First-principles data

Formula  System  Functional  Remark  Hf 5d character of the added electron's orbital in the geometry-optimised anion [%]  Hf 6s character of the added electron's orbital in the geometry-optimised anion [%]  C 2p character of the added electron's orbital in the geometry-optimised anion [%]  Proportion of the added electron's orbital lying outside the occupied shells of the free atoms at the optimized anion geometry [%]  Excess-electron orbital RMS radius (optimised anion) [Å]
gaseous Hf(NMe2)3(SMe)  name: tris(dimethylamido)(methanethiolato)hafnium  ωB97M-V//ωB97X-D3(BJ)  the ion is at best metastable  62  12  6  9  2.2